According to r2SCAN, RaFeCm2S5 (space group I4cm, #108) has an energy of formation of -1.92 eV per atom.